{"compound": "polar orthorhombic (Pca21) ZrO₂ with La on 3.12% of the cation sites and Cl on 1.56% of the anion sites", "system": "fully relaxed at zero stress, one Zr₃₁LaO₆₃Cl special quasirandom structure, uniform switching path that exchanges the polar and spacer layers", "method": "DFT-LDA", "remark": "not checked against measurements", "energy difference between the reversed and initial states at fixed dopant positions [meV per formula unit]": 32.5, "Psp (half the switching charge along c) [μC/cm²]": 51.4}
{"compound": "polar orthorhombic (Pca21) HfO2 with uncompensated vacancies on 3.12% of the O sites", "system": "(001) film at +2% biaxial strain, Hf32O62 cell, uniform polarization reversal through the tetragonal structure", "method": "DFT-LDA", "remark": "not checked against measurements; the tetragonal structure is no minimum here, so the path may pass by others", "energy difference between the reversed and initial states at fixed dopant positions [meV per formula unit]": 0.1, "Psp (half the switching charge along c) [μC/cm²]": 53.1}
{"compound": "polar Pca2₁ phase of HfO₂ with 3.12 cat.% Mg and 6.25 cat.% Nb", "system": "fully relaxed at zero stress, one Hf₂₉Nb₂MgO₆₄ special quasirandom structure, uniform switching path that exchanges the polar and spacer layers", "method": "DFT-LDA", "remark": "not checked against measurements", "energy difference between the reversed and initial states at fixed dopant positions [meV per formula unit]": -1.4, "Psp (half the switching charge along c) [μC/cm²]": 57.0}
{"compound": "wurtzite ZnO with 25% Be on the cation sublattice", "system": "uniform switching path through layered-hexagonal, (0001) film, ε_biax = -3%, one quasirandom Zn₃₆Be₁₂O₄₈ cell", "method": "DFT-LDA", "remark": "not checked against measurements", "energy difference between the reversed and initial states at fixed dopant positions [meV per formula unit]": -3.7, "Psp (half the switching charge along c) [μC/cm²]": 108.5}
{"compound": "indium-doped ZrO₂ in the polar Pca2_1 phase, In on 6.25% of cation sites with compensating V_O on 1.56% of O sites", "system": "(001) film, +2% biaxial strain, Zr₃₀In₂O₆₃ SQS cell, homogeneous polarization switching with polar and spacer layers interchanged", "method": "r2SCAN+rVV10", "remark": "not checked against measurements", "energy difference between the reversed and initial states at fixed dopant positions [meV per formula unit]": 4.6, "Psp (half the switching charge along c) [μC/cm²]": 42.8}
{"compound": "Pca2_1 HfO₂:Sr with 3.12% Sr on the cation sublattice and 1.56% compensating plus 3.12% uncompensated V_O on the O sublattice", "system": "no applied stress, one quasirandom Hf₃₁SrO₆₁ supercell, single-domain homogeneous reversal by way of the T phase (P4_2/nmc)", "method": "r²SCAN", "remark": "not checked against measurements", "energy difference between the reversed and initial states at fixed dopant positions [meV per formula unit]": 40.5, "Psp (half the switching charge along c) [μC/cm²]": 46.7}
{"compound": "polar orthorhombic (Pca21) ZrO2 with Sr on 3.12% of the cation sites and Ta on 6.25% of the cation sites", "system": "stress-free, one quasi-random Zr29Ta2SrO64 cell, uniform polarization reversal through the tetragonal structure", "method": "DFT-LDA", "remark": "not checked against measurements", "energy difference between the reversed and initial states at fixed dopant positions [meV per formula unit]": -4.7, "Psp (half the switching charge along c) [μC/cm²]": 56.5}
{"compound": "polar Pca2₁ phase of ZrO₂ with 6.25 cat.% Mg and 6.25 cat.% Mo", "system": "fully relaxed at zero stress, one Zr₂₈Mg₂Mo₂O₆₄ special quasirandom structure, uniform switching path that exchanges the polar and spacer layers", "method": "r2SCAN+rVV10", "remark": "not checked against measurements", "energy difference between the reversed and initial states at fixed dopant positions [meV per formula unit]": 4.9, "Psp (half the switching charge along c) [μC/cm²]": 52.2}
{"compound": "polar orthorhombic (Pca21) HfO₂ with Gd on 12.5% of the cation sites and F on 6.25% of the anion sites", "system": "fully relaxed at zero stress, one Hf₂₈Gd₄O₆₀F₄ special quasirandom structure, uniform switching path that exchanges the polar and spacer layers", "method": "GGA-PBEsol", "remark": "not checked against measurements", "energy difference between the reversed and initial states at fixed dopant positions [meV per formula unit]": 71.5, "Psp (half the switching charge along c) [μC/cm²]": 49.0}
{"compound": "polar Pca2₁ phase of ZrO₂ with 6.25 cat.% Sc and 3.12 cat.% W", "system": "fully relaxed at zero stress, one Zr₂₉Sc₂WO₆₄ special quasirandom structure, uniform switching path that exchanges the polar and spacer layers", "method": "r²SCAN", "remark": "not checked against measurements", "energy difference between the reversed and initial states at fixed dopant positions [meV per formula unit]": 1.7, "Psp (half the switching charge along c) [μC/cm²]": 50.7}
{"compound": "ferroelectric orthorhombic Hf₀.₅Zr₀.₅O₂ (space group Pca21) with 6.25% of the anion sites occupied by S", "system": "no applied stress, one quasirandom Hf₁₆Zr₁₆O₆₀S₄ supercell, single-domain homogeneous reversal by way of the T phase (P4_2/nmc)", "method": "DFT-LDA", "remark": "not checked against measurements; the tetragonal structure is no minimum here, so the path may pass by others", "energy difference between the reversed and initial states at fixed dopant positions [meV per formula unit]": -0.1, "Psp (half the switching charge along c) [μC/cm²]": 67.8}
{"compound": "polar Pca2₁ phase of HfO₂ with 3.12 cat.% Sr and 3.12 cat.% W", "system": "no applied stress, one quasirandom Hf₃₀SrWO₆₄ supercell, single-domain homogeneous reversal by way of the T phase (P4_2/nmc)", "method": "DFT-LDA", "remark": "not checked against measurements; the tetragonal structure is distorted", "energy difference between the reversed and initial states at fixed dopant positions [meV per formula unit]": -5.9, "Psp (half the switching charge along c) [μC/cm²]": 56.1}
{"compound": "polar Pca2₁ phase of ZrO₂ with 12.5 cat.% La and 6.25 cat.% W", "system": "no applied stress, one quasirandom Zr₂₆La₄W₂O₆₄ supercell, single-domain homogeneous reversal by way of the T phase (P4_2/nmc)", "method": "r2SCAN+rVV10", "remark": "not checked against measurements; the tetragonal structure is distorted", "energy difference between the reversed and initial states at fixed dopant positions [meV per formula unit]": -10.4, "Psp (half the switching charge along c) [μC/cm²]": 39.5}
{"compound": "lanthanum-doped HfO₂ in the polar Pca2_1 phase, La on 6.25% of cation sites with compensating V_O on 1.56% of O sites", "system": "(111) thin film, in-plane biaxial strain +3%, one Hf₃₀La₂O₆₃ quasirandom supercell, homogeneous ferroelectric switching with the path passing through the tetragonal polymorph", "method": "DFT-LDA", "remark": "not checked against measurements; the tetragonal structure is no minimum here, so the path may pass by others", "energy difference between the reversed and initial states at fixed dopant positions [meV per formula unit]": 30.9, "Psp (half the switching charge along c) [μC/cm²]": 41.3}